crystal; space group; system; theory; result
YTeBr; Pmmn; -; PET-MAD-S 1.6+D3(BJ) (machine-learned potential); enthalpy of formation -1.99 eV atom⁻¹
CdB2PbO6; R-3; -1.2% biaxial strain in the (10-10) plane; r²SCAN; "c-axis lattice parameter 15.89 Å; calculated density 6.510 g/cm³; mean NN distance 1.543 Å; min. B–1NN distance 1.374 Å; maximum first-shell bond length around boron 1.376 Å; strain component in the direction normal to (10-10) 1.065 %"